First-principles data

| Crystal | Symmetry | Theory | Result |
|---|---|---|---|
| CoC4O4·4H2O | C2/c | r2SCAN+U+rVV10 | elastic constant (C44) 2.0 GPa; elastic constant (C55) 8.9 GPa; elastic constant (C66) 34.2 GPa; elastic constant (C15) 5.9 GPa; elastic constant (C25) 3.4 GPa; elastic constant (C35) 0.4 GPa |
| Pt9CuAl2 | P4/mmm | r²SCAN | mean interband ε2 from 800 to 2500 nm 39 |
| TiPd | P4/mmm | r²SCAN | plasma frequency 5.36 eV; rms Fermi velocity 4.53 ×10⁵ m/s; resistivity times mean free path 8.08 ×10⁻¹⁶ Ω m²; lowest plasma frequency 5.02 eV; highest plasma frequency 5.99 eV; resistivity times mean free path along best axis 6.87 ×10⁻¹⁶ Ω m² |
| MgMn5P3 | Cmcm | r²SCAN | net moment 0.00 μB/atom |
| Zn3(TeO3)2Cl2 | C2/m | r2SCAN + spin-orbit coupling | r2SCAN gap with the coupling 3.00 eV |
| Cs2LiAlBi2 | Ibam | r2SCAN shifted to the HSE06 gap + spin-orbit coupling | computed onset above band gap 0.37 eV; onset of direct absorption at 10 per μm 1.77 eV; direct absorption at 589 nm 24 per μm; efficiency of an ideal solar cell 0.5 μm thick by direct absorption 19.0 % |
| Cs2Ni3F8 | C2/m | r2SCAN+U | field gradient Vzz (Cs) -18.8 ×10²¹ V/m²; field gradient's asymmetry (Cs) 0.29; quadrupole coupling size (Cs) 1.56 MHz; highest NQR line (Cs) 0.332 MHz |
| MgVBr4 | P2/m | r2SCAN+U+rVV10 shifted to the HSE06 gap | onset of direct absorption at 1 per μm 4.49 eV; computed onset above band gap 0.15 eV; onset of direct absorption at 10 per μm 5.67 eV; direct absorption at 589 nm 0.00 per μm; efficiency of an ideal solar cell 0.5 μm thick by direct absorption 0.0 % |
| ScCu6Al | Pm-3 | r²SCAN | states at the Fermi level 0.21 per eV per atom |
| Cs3Ca2PuO6 | C2/m | r2SCAN+U | nearest neighbours (Pu–O) 2.18 Å; nearest neighbours (Ca–O) 2.43 Å; nearest neighbours (Cs–O) 3.00 Å |
| double perovskite La2ZnTiO6 | - | r²SCAN | quadrupole coupling size (Zn) 1.20 MHz; highest NQR line (Zn) 0.351 MHz; field gradient Vzz (Ti) -0.63 ×10²¹ V/m²; field gradient's asymmetry (Ti) 0.85; quadrupole coupling size (Ti) 3.78 MHz; highest NQR line (Ti) 0.747 MHz |
| SnWO4 | P21/c | r²SCAN | elastic constant (C11) 73.1 GPa; elastic constant (C12) 37.0 GPa; elastic constant (C13) 36.4 GPa; elastic constant (C22) 125 GPa; elastic constant (C23) 35.2 GPa; elastic constant (C33) 134 GPa |
| BaZrTe3 | Pnma | r2SCAN shifted to the HSE06 gap + spin-orbit coupling | refractive index at long wavelengths 4.80; electronic permittivity 23.0; refractive index at 589 nm 3.65; birefringence at long wavelengths 2.627; birefringence at 589 nm 0.667; onset of direct absorption at 1 per μm 0.28 eV |
| BaAl4O7 | C2/c | HSE06 | computed band gap 5.42 eV |
| Pb3V2O8 | P2_1/c | r²SCAN | gap slope with pressure -27.1 meV/GPa; computed gap slope with log volume 1.27 eV; computed least direct gap slope with log volume 1.17 eV; hydrostatic bulk modulus 47.0 GPa |
| Ti5Mn4Sn | P4/mmm | r²SCAN | electrons per atom (filled shells, Ti 3d) 3.0; band centre from the Fermi level (filled shells, Ti 3d) -1.67 eV; electrons per atom (filled shells, Mn 3d) 5.8; band centre from the Fermi level (filled shells, Mn 3d) -2.17 eV; electrons per atom (filled shells, Sn 5s) 1.4; band centre from the Fermi level (filled shells, Sn 5s) -8.41 eV |